Computed values

With r2SCAN+rVV10, we obtain for LiMgRhSn (No. 216) a heat of formation of -0.55 eV per atom.

With r2SCANh, we obtain for antiperovskite Ca3SnO (Pm-3m) a heat of formation of -1.81 eV per atom.